{"compound": "PtTiZr", "space_group": "P4/nmm", "method": "EAM (force field)", "shear modulus (Hill average) [GPa]": 28.12, "Young's modulus (Hill average) [GPa]": 78.88, "elastic constant C11 [GPa]": 150.9, "elastic constant C12 [GPa]": 137.1, "elastic constant C13 [GPa]": 129.3, "elastic constant C33 [GPa]": 134.6}
{"compound": "CaScZn4", "space_group": "Pmmm", "system": "-2% biaxial strain in the (001) plane", "method": "PBEsol", "volume [Å³/atom]": 17.8}